| compound | symmetry | case | functional | remark | result |
|---|---|---|---|---|---|
| CoPt2Ni9 intermetallic | P-3m1, #164 | (0001) plane strained biaxially by +0.5% | r2SCAN | - | magnetization M 0.82 Bohr magnetons per atom |
| manganese zinc telluride (MnZn3Te4) | R3m, #160 | ↑↑↓ spin order | HSE06 | - | max. atomic spin moment ms 4.425 Bohr magnetons |
| W4SeTe7 | P3m1 | - | vdW-DF2 | - | heat of formation 0.10 eV per atom |
| Pb3 S2 Sn3 Te4 | P4mm, #99 | - | vdW-DF2 | doubtful: it includes the strain energy of another functional's geometry | heat of formation -0.38 eV per atom |
| Ba3La6CoCu2 | P-31m | P-31m order with 33% unlike pairs | HSE06 | - | theoretical band-gap energy 0.00 eV |
| W3Ta2NbAl2 intermetallic | Pm, #6 | - | r2SCAN | - | Nb-site bond length averaged over the 14 nearest neighbours 2.947 angstrom |
| Ge1 K1 Rh1 S4 | Imma, #74 | - | r2SCAN | - | mass density 3.838 g/cm^3; mean nearest-neighbour distance 2.434 angstrom; a-axis length 7.433 angstrom; b 8.367 angstrom; c-axis length 9.542 angstrom; K-site bond length averaged over the 4 nearest neighbours 2.827 angstrom |
| ordered Mg0.6Hg0.4Se | I-4m2, #119 | - | MACE-MPA-0 (machine-learned potential) | - | lowest optical phonon frequency at Γ (imaginary shown as negative) 15.37 cm-1 |
| Ta2W2Cu intermetallic | I4/mmm, #139 | - | PET-OMat-S (machine-learned potential) | - | cell volume per atom 16.2 Å³ per atom |
| Rb3ReH6 | Fm-3m | - | PBEsol+SOC | - | magnetization M 0.19 Bohr magnetons per atom |
| Ba5Sr3Ca2Zn2 intermetallic | I4mm, #107 | I4mm-ordered, unlike-pair fraction 47% | r2SCAN | - | density of states within about 0.4 eV of the Fermi energy 1.147 states/eV per atom; ΔE relative to the Imm2 configuration -9.057 meV atom⁻¹ |
| C6H18N8O6S2 | P-1 | -1.2% biaxial strain in the (001) plane | r2SCAN+D3(BJ) | doubtful: the cell isn't fully relaxed | conduction-band effective mass 2.14 m_e |
| CaNi3Si2 | P6/mmm | - | PET-OMat-S (machine-learned potential) | - | elastic modulus C44 76.39 GPa; νH 0.272; longitudinal sound speed in the polycrystalline material 6.355 km/s; polycrystalline shear wave velocity 3.558 km/s; Debye temperature derived from elastic moduli 488.7 K |
| strontium lead oxide (SrPbO2) | P-3m1, #164 | - | PBEsol | - | Debye temperature derived from elastic moduli 240.8 K |
| S3 Se7 Sn3 W2 | P3m1, #156 | - | r2SCAN+rVV10 | - | heat of formation -0.36 eV per atom |
| mercury aluminum bromide (HgAlBr4) | P-1, #2 | - | LDA | - | conduction-band effective mass 0.99 m_e |
| NbPd3Zn2 intermetallic | P4/mmm, #123 | - | PET-OMat-S (machine-learned potential) | - | heat of formation -0.48 eV per atom |
| Mg3Zr2TaZn3Sn3 | P-1 | P-1 order with 44% unlike pairs | HSE06 | - | density of states within about 0.4 eV of the Fermi energy 0.344 states/eV per atom |
| Cd4 S3 Se2 Zn1 | R3m, #160 | - | PET-OMAD-S (machine-learned potential) | - | heat of formation -0.62 eV per atom |
| Mn3Sn intermetallic | Pm-3n, #223 | - | r2SCAN | not the ground state | heat of formation -0.01 eV per atom |
| Cu3 P1 S1 Se3 | Cm, #8 | - | PBEsol | - | B0 80 GPa |
| Hf2 N2 Se1 | Immm, #71 | - | PBEsol | - | νH 0.300; longitudinal sound speed in the polycrystalline material 4.955 km/s; polycrystalline shear wave velocity 2.649 km/s; Debye temperature derived from elastic moduli 342.0 K |
| I1 Sb1 Sr2 | R-3m, #166 | - | rev-vdW-DF2 | - | hole eff. mass (directional harmonic avg.) 0.493 m_e |
| Co5Al4Pb intermetallic | P4/mmm, #123 | - | LDA | - | density of states within about 0.2 eV of the Fermi energy 0.550 states/eV per atom; max. atomic spin moment ms 0.000 Bohr magnetons |